Simulation summary

bare NiSi(010), in the setting Pnma, whose b is the shortest axis, surface Ni atom (bonded to 5 Si, and to Cl of the adsorbate; 0.2 Å above the adsorbate-free surface's top heavy atom) beside reacted WCl5 (split into Cl4W (on Ni and Si) and Cl (on Si)), coverage 0.89 per nm²
functional: PBEsol ΔSCF on r²SCAN+rVV10 geometries
remark: its lab check passed, but had no case like this; the thin slab distorts; the surface is metastable, as it has a lower form; other products may be lower
ΔBE(Ni 2p3/2) vs. the substrate peak: -1.11 eV

bare Ni(111) surface, surface Ni atom (bonded to H and 9 Ni; level with the adsorbate-free surface's top heavy atom; one of 2 alike) beside the adsorbed product of the step NH3 → NH2* + H* (NH3 dissociates at a bond to H), adsorbed at a surface density of 1.20 × 10¹⁴ per cm²
functional: r²SCAN ΔSCF on r²SCAN+rVV10 geometries
remark: the product may have lower forms; about the mean of a spin-split line
ΔBE(Ni 2p3/2) vs. the substrate peak: -0.23 eV
initial-state contribution to the Ni 2p3/2 core-level shift relative to the substrate peak: -0.42 eV
screening component of the substrate-referenced nickel 2p3/2 binding-energy shift: 0.19 eV

bare Cu(111) surface, Ni atom (bonded to 4 C, and to 3 Cu of the surface) of intact adsorbed Ni(CO)4, adsorbed at a surface density of 1.14 × 10¹⁴ per cm²
functional: r²SCAN ΔSCF on r²SCAN+rVV10 geometries
remark: not checked against measurements; less sure for a transition metal in a compound
Ni 2p3/2 BE shift from Ni with 4 bonded C neighbors in Ni(CO)₄ vapor (WF of the adsorbate-free surface added): -2.69 eV
initial-state Ni 2p3/2 binding energy shift (vs. Ni bound to 4 C in gaseous Ni(CO)₄, work function of the adsorbate-free surface added): -0.22 eV
final-state (FS) term of the Ni 2p3/2 CLS (ref. Ni bound to 4 C in Ni(CO)₄ gas, adsorbate-free surface WF added): -2.47 eV